Computed values

SrZn5 [Pnma], r2SCAN-optimized geometry with lattice parameters b < c < a | LAK + Boltzmann transport with a constant mean free path (remark: the same calculation in r2SCAN missed its lab check; a component's sign depends on the scattering that is assumed) | ordinary low-field Hall coefficient RH for B ∥ a at 295 K (negative for electrons) 3.71 ×10⁻¹⁰ m³/C | ordinary low-field Hall coefficient RH for B ∥ b at 295 K (negative for electrons) 3.82 ×10⁻¹⁰ m³/C | RH (ordinary, B → 0, B ∥ c, T = 295 K, negative if electron-like) 4.61 ×10⁻¹⁰ m³/C | directionally averaged low-field Hall coefficient R0 at T = 295 K 4.04 ×10⁻¹⁰ m³/C
gas-phase reaction Al(CH3CH(CH3)O)(N(CH3)2)2 → AlH(N(CH3)2)2 + CH3C(CH3)O | CCSD(T)//PBE0-D3(BJ) (remark: the same calculation in ωB97M-V missed its lab check on main-group barriers; the saddle lies below the separated products) | single-step activation enthalpy at 298 K 160.8 kJ mol⁻¹
the reaction cyclo[C(CH2CH3)(SiI2)CHCHCHCH]* → cyclo[C(CH2CH3)(SiI)CHCHCHCH]* + I* on Ni-terminated δ-Ni2Si(100) (axes b < a < c) | optB88-vdW//rev-vdW-DF2 (remark: not checked against measurements) | reaction energy relative to isolated adsorbed species, without coadsorbate interactions -0.45 eV
aqueous oxidation of the Si-P bond of SiH2(OH)-PH2 (a cluster model of phosphorus-doped silicon) by HO2⁻, 3 additional explicit water molecules, 1 M etchant, stepwise oxidation | B3LYP-D4/C-PCM (remark: this method missed its lab check) | Gibbs energy change at 25 °C on going from the structure at the foot of the ωB97M-V barrier to the one at its top 43.4 kJ mol⁻¹
amorphous SiO2 bearing 1.4 free OH groups per nm², reaction Si* + Htfac(g) → Si(tfac)* + H* (on O) (tfac = trifluoroacetylacetonate) at a top Si atom (originally bonded to 4 O), periodic surface cell, 1.45 nm² in area | rev-vdW-DF2//r²SCAN+rVV10 (remark: not checked against measurements; one patch of a glass that a learned potential made; the site is in a strained three-membered ring; the surface is metastable, as it has a lower form) | energy of reaction for ligand uptake -1.20 eV
H2O adsorbed on a bare MgO(100) slab, molecular adsorption, coverage 0.71 nm⁻² | r²SCAN+rVV10 | Bader net charge on the adsorbed molecule or its fragments -0.07 e | vacuum level shift upon adsorption 0.06 eV
Zr-substituted SnO2 (P42/mnm, 2.08% of the Sn sublattice, dopant concentration 5.7×10²⁰ cm⁻³), neutral dopants in a periodic supercell, undoped r2SCAN lattice parameters, without SOC | r2SCAN (remark: not checked against measurements) | doping-induced valence band edge shift (aligned at the host cores) -0.002 eV | unfolded weight at the valence band edge Ev 100 % | atom-projected weight of Zr at the valence band edge EV 0.0 % | doping-induced conduction band edge shift (aligned at the host cores) 0.091 eV | CBM spectral weight 96 % | Zr contribution to the conduction band minimum 0.3 %
gas-phase reaction B(tBu)Cl2 → BCl2 + tBu | a collision-limit estimate on ωB97M-V//PBE0-D3(BJ) (remark: not checked against measurements) | log10 of an upper bound on the high-pressure rate constant in s⁻¹ at 200 °C -25.4 | log10 of an upper bound on the high-pressure rate constant in s⁻¹ at 300 °C -17.5 | log10 of an upper bound on the high-pressure rate constant in s⁻¹ at 400 °C -12.0
a-Si3N4 slab terminated by NH2 (4.3 nm⁻²) and NH (4.3 nm⁻²), (cyclopentadienyl)trimethoxohafnium adsorbed on a full inhibitor layer of acetic acid (bound by AcOH + NH2* → C2H3O2* + NH3; 4.3 per nm²), less one molecule per cell,, 1.16 nm² of surface per supercell | rev-vdW-DF2//r²SCAN+rVV10 (remark: not checked against measurements; one patch of a glass that a learned potential made; the slab has a lower form) | molecular adsorption energy (negative if bound) -0.86 eV
rearranged configuration of F-bearing a-HfO2 after F-for-O substitution (0.8 O nm⁻², 2 F per O), removal of one surface atom as HfF4(g), periodic surface cell, 1.20 nm² in area | r²SCAN+rVV10 (remark: not checked against measurements; an upper bound; one patch of a glass that a learned potential made) | energy of removal at the most favourable site found, using surface ligands where any are needed 4.71 eV
SiO2 on Si0.5Ge0.5(001) strained to Si, Si dangling bond (backed by two Si and one Ge, a centre of the Pb family) near the interface, 0.9 Å into the Si0.5Ge0.5 from interface 1, total charge 0, reaction: Si• + H2 → Si-H + H | r2SCAN (remark: one path at one site in one model; the released atom ends up bonded, not free; the reactants have a lower arrangement; only H's modes are counted; the same calculation in HSE06 missed its lab check) | zero-point energy contribution to the forward reaction barrier for hydrogen (¹H) -0.134 eV | ZPE correction to the forward barrier (D) -0.095 eV | zero-point energy correction to the reverse barrier for hydrogen -0.189 eV | ZPVE correction to the reverse reaction barrier with D -0.134 eV | reaction ZPE change, products minus reactants, with ¹H 0.055 eV | ZPE correction to the reaction energy (D) 0.039 eV
InP:Cd (F-43m, N_Cd = 6.1×10²⁰ cm⁻³, 3.12% of In sites), neutral dopants in a periodic supercell, lattice constants fixed at the undoped r2SCAN+rVV10 values, without SOC | r2SCAN (remark: not checked against measurements) | relative band velocity at EF (doped/undoped, with the dopant-array band-folding correction) 0.99 | Bloch spectral weight of the unfolded band at the Fermi level EF 93 % | Cd-derived fraction of the band at the Fermi level EF 2.7 % | fraction of the band on the replaced host atom prior to doping, at the Fermi surface 0.8 %
hafnon (hafnium silicate), Si-on-Hf antisite neighboring a substitutional F impurity at the O site, charge -1, C1 symmetry, local vibrational mode: the only one, mainly a stretch of Si-F, in a phonon gap | PBEsol at r²SCAN's lattice (remark: its lab check passed, but had no case like this) | harmonic vibrational wavenumber 796 cm-1
polar orthorhombic (Pca21) ZrO2 with Y on 12.5% of the cation sites and F on 6.25% of the anion sites, stress-free, one quasi-random Zr28Y4O60F4 cell, uniform polarization reversal through the tetragonal structure | PBEsol (remark: the same calculation in r2SCAN+rVV10 missed its lab check; the tetragonal structure is distorted; real films switch at far lower fields) | Ec (intrinsic, max. path slope, forward) 13.9 MV/cm | intrinsic coercive field for backward switching, from the steepest slope of the energy path 8.8 MV/cm
diffusion of the Si self-interstitial along the coincidence interface of Si-terminated CoSi2(111) with Ta-terminated WC-type TaN(0001), lattices matched 7:12 by surface cells, in-plane rotation 10.9°, TaN lattice strained to fit by -2.2% and -2.2% | PBEsol (remark: the same calculation in r2SCAN missed its lab check; an idealized interface; may depend on the cell's width; the defect's lowest form includes an antisite, and might come apart) | lowest-direction migration energy relative to bulk -1.06 eV | migration barrier in the easiest direction minus the bulk's, plus the segregation energy -1.90 eV
Ru-on-Ru(0001) thermal ALD (precursor: Ru(acac)2(CO)2, first co-reactant: O2, second co-reactant: NH3), doses: 10 Pa for 2 s then 100 Pa for 10 s then 100 Pa for 10 s, with 5 s purges, acac: acetylacetonate | a mean-field microkinetic model on RPBE//rev-vdW-DF2 (worse than guessing on published processes) (remark: this model missed its lab check; the model has no sink for the precursor's carbon, so any that stays limits growth; etching; that may be false, as this functional puts deposition too far uphill; etching may be this functional's error) | net growth per cycle (GPC) of Ru at 400 °C -1.2 atoms/nm²
polar orthorhombic (Pca21) Hf0.5Zr0.5O2 with Ce on 6.25% of the cation sites, (001) epitaxial film, biaxial strain of +2%, alloy modelled by one Hf15Zr15Ce2O64 SQS, spatially uniform switching where the spacer layers turn polar and the polar layers turn into spacers | r²SCAN+rVV10 (remark: not checked against measurements) | energy of the switched state referenced to the as-built state, dopants staying on the same sites -0.2 meV per formula unit | spontaneous polarization Ps (half the switched charge along c) 43.7 μC/cm2
gaseous HfCl3(NMe2), name: trichloro(dimethylamido)hafnium | ωB97X-D3(BJ) | ∠(Cl–Hf–N)_max 108 deg
amorphous oxide of In and Ga in the atomic ratio 3:1, O atom (bonded to 3 In and 1 Ga; 3.91 Å from the defect) at an O vacancy (charge +2; the missing O was bonded to 4 In; nearest metals In at 2.3 Å, In at 2.3 Å, In at 2.5 Å, In at 3.0 Å and In at 3.2 Å) | r2SCAN (remark: not checked against measurements; a learned potential made the glass; includes a lasting rearrangement of the glass; without the cell's charged background, about 0.2 eV higher per unit of positive charge; with the core hole its sign may differ) | initial-state chemical shift of the O 1s binding energy from its mean in the defect-free film 0.14 eV | defect-induced initial-state shift in the O 1s binding energy of the same atom -0.15 eV
aqueous-phase ligand substitution step [GeF4(OH)2]²⁻ + HF ⇄ [GeF5(OH)]²⁻ + H2O | ωB97M-V/SMD//B3LYP-D4 with 12 explicit outer waters plus a DLPNO-CCSD(T) correction found without them (remark: not checked against measurements, and ωB97M-V/SMD's mean absolute error on binding constants is 1.8 log units) | logarithmic equilibrium constant log K at 25 °C 5.6
freestanding anatase (I41/amd) TiO2 (101) slab with 4 cation layers, 2×1 slab model with a 39 Å² cross section, 2 HCl added to each of its two faces | r²SCAN+rVV10 (remark: not checked against measurements) | mean effective coordination number CN_eff for cation plane 1 from the top surface and its counterpart from the bottom surface 5.9 | mean effective coordination number CN_eff for cation plane 2 from the top surface and its counterpart from the bottom surface 5.9
clean Si(001)-(2×1) under +3.0% biaxial strain, reaction SiH4(g) → SiH3* + H* (dissociative adsorption) at the two atoms of one dimer (bare Si and bare Si), slab model with a 2.51 nm² lateral cell | HSE06-D3(BJ)//r²SCAN+rVV10 (remark: r2SCAN+rVV10 missed its lab check on barriers) | transition-state energy relative to the adsorbed state 0.17 eV | transition-state energy relative to the separated reactants -0.29 eV | Ea,rev 2.08 eV
the gas-phase reaction Si(CH3)3(N(CH3)2) + SiH(NH2)3 → SiH(CH3)3 + Si(NH2)3(N(CH3)2), second reactant: a molecular model of a hydride on nitride; surface modeled: silicon nitride | PW6B95-D3(BJ)//ωB97X-D3(BJ) (remark: not checked against measurements) | ΔrH(298 K) -15.0 kJ mol⁻¹
pair of neutral Sr and Cd atoms in vacuum, lowest-energy spin-unrestricted solution found | scalar-relativistic MP2 (remark: unlike r2SCAN's) | twice the total spin projection (2S_z) at 2.4 Å 0.00 | twice the total spin projection (2S_z) at 2.6 Å 0.00